r²SCAN predicts that an O vacancy with added 2 F near the interface of amorphous SiO2 on amorphous InGaZnO4 (2.2 Å into the amorphous InGaZnO4 from interface 1) (remark: one site in one model; a lower structure may be missing; not checked against measurements) has a binding energy, positive = bound, referenced to 2 separate F interstitial atoms 5.1 Å into the amorphous InGaZnO4, at E_F = E_V(a-InGaZnO4) of 2.70 eV.